DFT results

PBEsol on HSE06 geometries gives the Ge(Al)–Si(Al) pair in alpha-Al2O3 (charge -1, spin 1/2, about C3 symmetry, nucleus: Al with 6 O at 1.84 to 2.01 Å, 4.47 Å from the atom with the most spin, mean of 3 alike) (remark: this charge is never the stable one) a ²⁷Al C_Q of 2.39 MHz and a Voronoi atomic spin population ρ of 0.003 electrons.
DD-PBE0 on HSE06 geometries predicts that the Si(Al)–V(N) pair in wurtzite AlN (charge -3, spin 1/2, about Cs symmetry, nucleus: Al with 4 N at 1.83 to 2.03 Å, 2.77 Å from the atom with the most spin) (remark: the sign means little, as η is near 1) has a ²⁷Al C_Q of 9.28 MHz.